DFT results

With r2SCAN-L, we obtain for AlTiPt6 (P4/mmm, #123) (at the lattice parameters of MgTiPt6) an electronic density of states near the Fermi level (within about 0.2 eV) of 0.541 states/eV per atom.
Calculations on PtNiSi (P3m1, #156) with N12 yield an electronic density of states near the Fermi level (within about 0.2 eV) of 0.414 states/eV per atom.
With HSE06, we obtain for Ta2MoSe4Te2 (P3m1, #156) ([11-20] axis strained uniaxially by -3.6%) an electronic density of states near the Fermi level (within about 0.2 eV) of 0.497 states/eV per atom.
With r2SCAN, we obtain for Pd4Mo (R-3m, #166) an electronic density of states near the Fermi level (within about 0.2 eV) of 0.693 states/eV per atom, an isotropically averaged Drude plasma energy of 3.962 eV, an ab-plane unscreened plasma frequency of 4.138 eV, a free-carrier plasma energy in the c direction of 3.583 eV, a direction-averaged resistivity scaling figure of merit (ρ_0λ) of 13.21 10⁻¹⁶ Ω m² and a ρλ figure of merit for basal-plane transport of 12.09 10⁻¹⁶ Ω m².
Calculations on NiCu4 (I4/m, #87) (-1.2% (001) biaxial strain) with r2SCAN+rVV10 yield an electronic density of states near the Fermi level (within about 0.2 eV) of 0.403 states/eV per atom, a strain energy per atom of 1.684 meV atom⁻¹ and a direction-averaged in-plane stress σ_ip (positive for tension) of -2.140 GPa.
Calculations on Ni3Sb (Pm-3m, #221) with PBEsol yield an electronic density of states near the Fermi level (within about 0.2 eV) of 0.898 states/eV per atom and a mean carrier speed at the Fermi energy of 2.697 10⁵ m/s.
With TPSS, we obtain for Ti2CAs (R3m, #160) an electronic density of states near the Fermi level (within about 0.2 eV) of 0.617 states/eV per atom and a mean carrier speed at the Fermi energy of 3.793 10⁵ m/s.
Calculations on BaCu2Al3 (P6/mmm, #191) with r2SCAN yield an electronic density of states near the Fermi level (within about 0.2 eV) of 0.350 states/eV per atom, an isotropically averaged Drude plasma energy of 4.926 eV, an ab-plane unscreened plasma frequency of 4.709 eV, a free-carrier plasma energy in the c direction of 5.333 eV, a direction-averaged resistivity scaling figure of merit (ρ_0λ) of 15.48 10⁻¹⁶ Ω m² and a ρλ figure of merit for basal-plane transport of 16.11 10⁻¹⁶ Ω m².
With HSE06, we obtain for Ta8Cd (I4/mmm, #139) an electronic density of states near the Fermi level (within about 0.2 eV) of 0.658 states/eV per atom.
With HSE06, we obtain for SrCa2LaNi (P4/mmm, #123) (-2.25% (100) biaxial strain, out-of-plane dimension fixed) an electronic density of states near the Fermi level (within about 0.2 eV) of 0.532 states/eV per atom, a strain energy per atom of 9.100 meV atom⁻¹ and a direction-averaged in-plane stress σ_ip (positive for tension) of -1.834 GPa.
With r2SCAN+SOC, we obtain for LiAg2Al (Fm-3m, #225) (at the lattice parameters of YAg2Al) an electronic density of states near the Fermi level (within about 0.2 eV) of 0.311 states/eV per atom and a mean carrier speed at the Fermi energy of 11.45 10⁵ m/s.
With r2SCAN+SOC, we obtain for LaAuNiZn (R3m, #160) an electronic density of states near the Fermi level (within about 0.2 eV) of 0.550 states/eV per atom and a mean carrier speed at the Fermi energy of 4.760 10⁵ m/s.
With PBEsol, we obtain for Zr4B2SnGe (P-6m2, #187) (at the lattice parameters of Nb4B2SnGe) an electronic density of states near the Fermi level (within about 0.2 eV) of 0.463 states/eV per atom.
With AM05, we obtain for Ti3Pd (Pm-3n, #223) an electronic density of states near the Fermi level (within about 0.2 eV) of 1.377 states/eV per atom.
Calculations on CrNi5 (Cmmm) with HSE06 yield an electronic density of states near the Fermi level (within about 0.2 eV) of 0.319 states/eV per atom, a spin polarization around the Fermi energy of -37.37 % and a maximum local spin moment of 3.309 Bohr magnetons.
With HSE06, we obtain for V2Cu2C (R-3m, #166) (at the lattice parameters of V2Pd2C) an electronic density of states near the Fermi level (within about 0.2 eV) of 0.579 states/eV per atom.
With PBEsol, we obtain for Rh3Ga (Pm-3m, #221) an electronic density of states near the Fermi level (within about 0.2 eV) of 1.093 states/eV per atom, a mean carrier speed at the Fermi energy of 2.907 10⁵ m/s, an isotropic shear modulus μ (Hill approximation) of 60.86 GPa, an isotropic Young's modulus in the Voigt–Reuss–Hill (VRH) scheme of 168.7 GPa, a c11 of 275.1 GPa and a c12 of 230.8 GPa.
Calculations on La2CuO2 (I4/mmm) (on the lattice of La2ZnO2) with mBEEF yield an electronic density of states near the Fermi level (within about 0.2 eV) of 0.358 states/eV per atom.
Calculations on Ti2V2CN3 (Imm2, #44) with rSCAN yield an electronic density of states near the Fermi level (within about 0.2 eV) of 0.579 states/eV per atom.
With AM05, we obtain for Ti2GeSi2 (Immm, #71) an electronic density of states near the Fermi level (within about 0.2 eV) of 0.312 states/eV per atom.
Calculations on V2Zn2C (R-3m) with r2SCAN+D3(BJ)-ATM yield an electronic density of states near the Fermi level (within about 0.2 eV) of 0.542 states/eV per atom.
Calculations on CaCuGa2Si (Imm2, #44) with PBEsol yield an electronic density of states near the Fermi level (within about 0.2 eV) of 0.195 states/eV per atom, an isotropic shear modulus μ (Hill approximation) of 45.92 GPa, an isotropic Young's modulus in the Voigt–Reuss–Hill (VRH) scheme of 115.5 GPa, an isotropically averaged Drude plasma energy of 4.697 eV, a direction-averaged resistivity scaling figure of merit (ρ_0λ) of 20.16 10⁻¹⁶ Ω m² and a Poisson's ratio (Voigt–Reuss–Hill average) of 0.258.
Calculations on Sc2NiAl (P4/mmm, #123) with r2SCAN yield an electronic density of states near the Fermi level (within about 0.2 eV) of 0.556 states/eV per atom and a mean carrier speed at the Fermi energy of 3.974 10⁵ m/s.
Calculations on Cd5Zn (P-6m2) with mBEEF (remark: doubtful: it relaxed to a cell whose proportions differ from the given one's by over 8%) yield an electronic density of states near the Fermi level (within about 0.2 eV) of 0.199 states/eV per atom.
With PBEsol, we obtain for half-Heusler CoNbSb (F-43m, #216) an electronic density of states near the Fermi level (within about 0.2 eV) of 1.532 states/eV per atom, a mean carrier speed at the Fermi energy of 2.101 10⁵ m/s, an isotropically averaged Drude plasma energy of 3.868 eV and a direction-averaged resistivity scaling figure of merit (ρ_0λ) of 9.358 10⁻¹⁶ Ω m².
Calculations on Zr3NiO (Cmcm, #63) (+1.5% (010) biaxial strain, out-of-plane dimension fixed) with HLE17 yield an electronic density of states near the Fermi level (within about 0.2 eV) of 0.758 states/eV per atom.
With HSE06, we obtain for ScSi2 (scandium disilicide) (P6/mmm, #191) an electronic density of states near the Fermi level (within about 0.2 eV) of 0.523 states/eV per atom and a mean carrier speed at the Fermi energy of 7.212 10⁵ m/s.
Calculations on SrPtZn (P6_3/mmc, #194) (at the lattice parameters of BaPtZn) with HSE06 (remark: doubtful) yield an electronic density of states near the Fermi level (within about 0.2 eV) of 0.348 states/eV per atom.
Calculations on Zr2CoSi2 (C2/m, #12) (under uniaxial strain of +1.6% in the [010] direction, other dimensions fixed) with MS-PBEl yield an electronic density of states near the Fermi level (within about 0.2 eV) of 0.693 states/eV per atom.
With BEEF-vdW, we obtain for NbRh2Hg (I4/mmm, #139) (+1% (001) biaxial strain) an electronic density of states near the Fermi level (within about 0.2 eV) of 0.470 states/eV per atom, a mean carrier speed at the Fermi energy of 4.882 10⁵ m/s, a strain energy per atom of 1.579 meV atom⁻¹ and a direction-averaged in-plane stress σ_ip (positive for tension) of 1.730 GPa.
Calculations on LaGa3Al2 (P-3m1, #164) with PBEsol yield an electronic density of states near the Fermi level (within about 0.2 eV) of 0.301 states/eV per atom, an isotropic shear modulus μ (Hill approximation) of 40.10 GPa, an isotropic Young's modulus in the Voigt–Reuss–Hill (VRH) scheme of 101.7 GPa, a c11 of 128.7 GPa, a c12 of 60.32 GPa and a c13 of 40.06 GPa.
Calculations on ZrPd2Au (I4/mmm, #139) (at 5 gigapascals) with HISS+SOC yield an electronic density of states near the Fermi level (within about 0.2 eV) of 0.264 states/eV per atom and a mean carrier speed at the Fermi energy of 7.168 10⁵ m/s.